Simulation summary

According to LAK on r2SCAN geometries, an O atom (bonded to 1 In and 2 Ga; 3.90 Å from the defect) at interstitial H (charge +1; as a hydroxyl; nearest metals Ga at 2.4 Å, Zn at 2.5 Å, Zn at 2.7 Å, Zn at 2.8 Å and Ga at 3.0 Å) in amorphous InGaZnO$_{4}$ (remark: such values missed their lab check; a learned potential made the glass) has an oxygen-17 quadrupolar coupling C_Q of 5.22 MHz.